Calculations on a neutral Sb vacancy (next to 2 Se and 4 Te) in a sheet of Sb2SeTe2 (20-atom cell, from the pure elements) with LDA (remark: doubtful: it includes the strain energy of another functional's geometry) yield a formation energy E$_{f}$ of 2.0 eV.
Calculations on a neutral arsenic monovacancy (site 1 of 5) in As$_{5}$Ga$_{2}$In$_{4}$Sb [P1] (24-site supercell, all Δμ = 0 relative to the elemental phases) with vdW-DF3-opt1 (remark: doubtful: it includes the strain energy of another functional's geometry) yield a formation energy E$_{f}$ of 2.1 eV.
Calculations on a neutral indium-on-arsenic antisite defect (next to 2 Al and 2 In) in AlAs$_{4}$In$_{3}$ [P$\bar{4}$m2] (32-site supercell, all Δμ = 0 relative to the elemental phases) with r2SCAN (remark: doubtful) yield a formation energy E$_{f}$ of 2.7 eV.
With PET-MAD-S 1.6 (machine-learned potential), we obtain for a neutral hydrogen interstitial defect in Ga$_{7}$PdY$_{2}$ [P4mm] (30-site supercell, all Δμ = 0 relative to the elemental phases) a formation energy E$_{f}$ of 0.9 eV.